[HSE06+D3(BJ)] V_S carrying 2 extra H atoms near the amorphous SiO2/single-layer MoS2 interface, within 1L MoS2, 1.5 Å away from interface no. 1 (remark: one site in one model; one charge is only metastable; includes a wider rearrangement of the stack; this method missed its lab check): energy separation from the monolayer MoS2 VBM up to the (-1/-2) transition level = 2.42 eV